DFT results

According to ωB97M-V with measured sublimation enthalpies and rev-vdW-DF2's formation energy of the solid, the reaction TiCpCl3(g) + 3 SiH3Cl(g) → TiSi2(s) + CpH(g) + SiCl2(g) + 2 H2(g) + 4 HCl(g) (remark: this method missed its lab check) has a ΔH_r at 298 K of 4.08 eV.
According to ωB97M-V with measured sublimation enthalpies, the reaction Co(acac)2(g) + 16 N2O(g) → Co(s) + 10 CO2(g) + 7 H2(g) + 16 N2(g) (acac: acetylacetonate) (remark: this method missed its lab check) has a ΔH_r at 298 K of -46.75 eV.